With vdW-DF-C09, we obtain for a N-for-O substitution (next to 1 Hf and 1 Ti) in HfGeTi$_{2}$O$_{8}$ (P3) (12.5% N) a total spin moment per cell of 1 μ_B and a highest spin magnetic moment among all atomic sites of 0.718 μ_B.
With PBEsol, we obtain for indium phosphide (110) (12.5 Å film) an electron affinity χ of 4.1 eV. Measurements on it find an electron affinity of 4.38 eV (single crystal, (110) face, photoelectric threshold minus gap).